* Sc4AlN5 (#166): MACE-MPA-0 (machine-learned potential) lowest optical phonon at the zone centre (negative if imaginary) 126.8 cm⁻¹
* GeSi2 (#74), at 3 gigapascals: GFN1-xTB (tight binding) lowest optical phonon at the zone centre (negative if imaginary) 81.68 cm⁻¹
* CdZn4S5 (#160): DFT (PBEsol) lowest optical phonon at the zone centre (negative if imaginary) 39.05 cm⁻¹
* Ge3Si5 (#38), uniaxial strain ∥ [010]: -1.6%: GFN1-xTB (tight binding) lowest optical phonon at the zone centre (negative if imaginary) 63.80 cm⁻¹
* LaYAl2O6 (R32), +1.2% biaxial strain in the (0001) plane: DFT (PBEsol) lowest optical phonon at the zone centre (negative if imaginary) -76.95 cm⁻¹, mean electronic relative permittivity 4.505, long-wavelength refractive index (mean over directions) 2.123, birefringence (extraordinary less ordinary index) -0.042
* In3AlO6 (#146): SevenNet-l3i5 (machine-learned potential) lowest optical phonon at the zone centre (negative if imaginary) 129.6 cm⁻¹
* Mg3HgZn2O6 (#8): MACE-MPA-0 (machine-learned potential) lowest optical phonon at the zone centre (negative if imaginary) 35.59 cm⁻¹
* cooperite (platinum monosulfide), under biaxial strain of +1.5% in the (100) plane: PET-OMAD-S (machine-learned potential) lowest optical phonon at the zone centre (negative if imaginary) 98.87 cm⁻¹
* KCuH3 (#140), uniaxial strain ∥ [110]: -2.4%: DFT (r2SCAN) (remark: doubtful: the cells may differ in a second way, such as a distortion that only some of them made, so their differences needn't come from the stated change) lowest optical phonon at the zone centre (negative if imaginary) 76.29 cm⁻¹
* TiAl (P-6m2), +1% biaxial strain in the (0001) plane: PET-OMat-S (machine-learned potential) lowest optical phonon at the zone centre (negative if imaginary) 175.1 cm⁻¹
* CdZn3Se4 (P3m1): PET-OMat-S (machine-learned potential) lowest optical phonon at the zone centre (negative if imaginary) 35.38 cm⁻¹
* hexagonal Na3Sb (P63/mmc): DFT (LDA) lowest optical phonon at the zone centre (negative if imaginary) 48.36 cm⁻¹
* Ca2GaIn (Amm2): PET-OMAD-S (machine-learned potential) lowest optical phonon at the zone centre (negative if imaginary) 84.42 cm⁻¹
* Al3InN4 (P-43m), on the lattice of InGa3N4: DFT (PBE) lowest optical phonon at the zone centre (negative if imaginary) 188.5 cm⁻¹
* double perovskite Cs2CuBiCl6, at 2 gigapascals: SevenNet-l3i5 (machine-learned potential) lowest optical phonon at the zone centre (negative if imaginary) 38.50 cm⁻¹
* fluorite CdF2 (Fm-3m), on the lattice of CaF2: DFT (PBE) lowest optical phonon at the zone centre (negative if imaginary) 182.8 cm⁻¹, mean electronic relative permittivity 2.864, long-wavelength refractive index (mean over directions) 1.692, birefringence (extraordinary less ordinary index) 0.000 [observed: unstrained CdF2 (Fm-3m): refractive index = 1.55 (at 589 nm); unstrained CdF2 (fluorite, Fm-3m): electronic permittivity = 2.4 (80 K)]
* magnesium metagermanate (#140): rigid-ion Morse (force field) lowest optical phonon at the zone centre (negative if imaginary) -214.8 cm⁻¹
* marcasite ruthenium diphosphide, uniaxial strain ∥ [100]: +2%: MACE-MPA-0+D3(BJ) (machine-learned potential) lowest optical phonon at the zone centre (negative if imaginary) 147.7 cm⁻¹
* tantalum diselenide, nanosheet: PET-OMat-S (machine-learned potential) lowest optical phonon at the zone centre (negative if imaginary) 135.8 cm⁻¹
* Cu3AgBr4 (#215): DFT (PBEsol) lowest optical phonon at the zone centre (negative if imaginary) 27.40 cm⁻¹
* CaCd2P2 (#164), uniaxial strain ∥ [11-20]: +0.8%: DFT (PBEsol) lowest optical phonon at the zone centre (negative if imaginary) 75.24 cm⁻¹
* B20 cobalt monogermanide (#198): RPBE lowest optical phonon at the zone centre (negative if imaginary) 129.0 cm⁻¹
* vanadium disulfide, nanosheet, biaxial in-plane strain ε = +3%: PBEsol+U lowest optical phonon at the zone centre (negative if imaginary) 193.2 cm⁻¹
* GeSi3 (#156): MACE-MPA-0 (machine-learned potential) lowest optical phonon at the zone centre (negative if imaginary) 116.0 cm⁻¹